Simulation summary

r2SCAN molecular dynamics predicts that the recoil ejection of O from the surface of bare bixbyite Y2O3(111) (kick along the outward normal to the O atom, which has 3 O-Y bonds to the surface and is outermost, 1.94 nm² cell at 0 K, one trajectory after a recoil of 10.19 eV) has a magnetic moment within the O's atomic spheres (at 4.94 fs) of 0.00 μB, a magnetic moment within the O's atomic spheres (at 10.41 fs) of 0.00 μB, a magnetic moment within the O's atomic spheres (at 15.8 fs) of 0.00 μB, a magnetic moment within the O's atomic spheres (at 23.86 fs) of 0.72 μB, a magnetic moment within the O's atomic spheres (at 33.86 fs) of 0.99 μB and a magnetic moment within the O's atomic spheres (at 43.33 fs) of 1.06 μB.